First-principles data

MgAu2F8 (P21/c), Ga substituting for Mg, 1 in 4 by DFT (r2SCAN) → cell parameter a 5.492 angstrom, b-axis lattice constant 5.518 angstrom, c lattice constant 10.69 angstrom, average bond length at the dopant site (6 nearest neighbors) 1.903 angstrom, change in average atomic volume -0.261 %
CaLaZn (I4mm, tetragonal), (110) facet, 10.2 Å thin film by r2SCAN+SOC → average DOS within approximately ±0.2 eV of the Fermi level 1.057 states/eV per atom